{"compound": "TiN", "space_group": "No. 225", "system": "densely packed B-step with triangular microfacets on the Ti termination of the (111) surface, single-layer height, without reconstruction", "method": "RPBE on rescaled PBEsol geometries", "remark": "the same calculation in r2SCAN+rVV10 missed its lab check; the unreconstructed terrace may be unstable against steps", "step formation energy per length (extrapolated to an isolated step from terraces 6.0 to 13.8 Å wide) [meV/Å]": -186.6}